Computed values

Y2BiO2(001) surface (No. 38) by r2SCAN → surface energy per unit area 1.14 J/m2
Nb13Co11Ge12 (Pm), compare: mixture by PBEsol against the same mixture relaxed again → E(compound) − E(competing-phase mixture) in PBEsol 73 meV/atom
InAl4N5 (No. 33) by HSE06 → ΔEf -1.18 eV/atom
BaHf8C2N8 (No. 10) by r2SCAN → magnetic moment per atom 0.00 μB/atom
Sc2O2Te (No. 139) by r2SCAN → atomic volume 16.2 Å3/atom
YInS2 (No. 166) by r2SCAN+rVV10 → magnetic moment per atom 0.00 μB/atom
thorium molybdate (No. 124) by r2SCAN → K0 30 GPa
germanium diselenide (No. 14) by r2SCAN+rVV10 → ΔEf -0.29 eV/atom [expt.: GeSe2 (phase not stated): formation enthalpy = -93.2 kJ/mol (single crystal, 298.15 K, mean of two discrepant calorimetric methods, uncertainty 12 kJ/mol, fluorine combustion)]
Pd2P (Pa-3) by r2SCAN → atomic volume 15.8 Å3/atom
PdH2S4 (No. 12) by r2SCAN+rVV10 → atomic volume 16.9 Å3/atom
CsYCu2OI4(100) surface (No. 12) by r2SCAN → surface energy per unit area 0.03 J/m2
Ni2PtSi6 (C2/c), (13-1) surface, no spin by r2SCAN → vacuum work function 4.59 eV
ScMn2Fe4InSn5 (Amm2) by r2SCAN (remark: the magnetic order is undecided) → max. atomic moment 3.42 Bohr magnetons, magnetization 0.00 T, magnitude of the spin polarization at the Fermi level 0.00 %, magnetic energy difference ΔE = E_other − EFM (lowest-energy other order) -3.4 meV per magnetic atom
Li3AlP2(010) surface (No. 64) by r2SCAN+rVV10 → surface energy per unit area 0.80 J/m2
Co5Ge (No. 123) by r2SCAN → calculated VBM–CBM gap 0.00 eV
Bi2Ni(TeO6)(SeO4)2(0001) surface (No. 163) by r2SCAN+rVV10 → ionization energy (IE) calculated with a semilocal XC functional 9.42 eV, electron affinity at the semilocal level 8.50 eV
ZrNi2Zn3(211) surface (No. 44), no spin by r2SCAN → surface energy per unit area 1.70 J/m2
Sc2Hf2B7H (No. 166) by r2SCAN → calculated VBM–CBM gap 0.00 eV
NaSr5GeSe5 (No. 8) by HSE06 → calculated VBM–CBM gap 1.94 eV
LuMg2Ni (No. 63) by r2SCAN → G 29 GPa, Young's modulus 75 GPa
TaIrPd2 (No. 139) by r2SCAN → crystallographic density Dx 16.09 g/cm³, formation energy with respect to competing phases 140 meV/atom, E_coh 6.25 eV/atom, DOS at EF 0.48 per eV per atom
LiHf4Zn2Al17(001) surface (No. 65), slab: large by r2SCAN → r2SCAN-calculated hydrogen adsorption energy ΔE_H -0.25 eV, r2SCAN-calculated nitrogen adsorption energy ΔE_N -1.48 eV, E_ads(H) − E_ads(N) (r2SCAN) 1.24 eV
Fr2CaAt4 (No. 139) by r2SCAN+rVV10 → atomic volume 54.7 Å3/atom
tin monosulfide (No. 1), no spin by r2SCAN+rVV10 → ΔEf -0.51 eV/atom [expt.: SnS (Pnma): formation enthalpy = -100 kJ/mol (298 K)]
Nb8O(102) surface (No. 69) by r2SCAN → surface energy per unit area 2.34 J/m2
Be3B2O3N2 (R3m), Li on Be's site by the study of a defect (r2SCAN, against HSE06's band edges) → defect formation energy at mid-gap under the most favorable growth conditions -0.92 eV
WMoSeS3 (No. 62) by r2SCAN → magnetic moment per atom 0.00 μB/atom
HfTa2Co2CuInSn2 (Imm2), (132) surface, no spin by r2SCAN (remark: may be polar) → surface energy per unit area 2.22 J/m2
Ba7Ir2O14 (No. 1) by r2SCAN → atomic volume 18.8 Å3/atom
Ti3Au4C2(0001) surface (No. 194) by r2SCAN → vacuum work function 5.01 eV
Sc3Ti3N5 (C2/m), (13-3) surface by PBEsol → vacuum work function 3.02 eV
LaCo2Al9 (P6/mmm), (20-21) surface, no spin by PBEsol → vacuum work function 4.29 eV